Simulation summary

KBe2BO3F2 (R32), -0.75% biaxial strain in the (10-10) plane; PBEsol; E(ε) − E(0): 0.548 meV per atom; average in-plane normal stress (+ tensile, − compressive): -0.980 GPa